| Crystal | Symmetry | Case | Functional | Remark | E(-1/-3) - E_VBM [eV] | E_CBM - E(-1/-3) [eV] |
|---|---|---|---|---|---|---|
| monoclinic YWN₃ | C2/c, #15 | nitrogen self-interstitial (Nᵢ) | DD-RSH-CAM | further charges may be stable | 3.27 | 0.47 |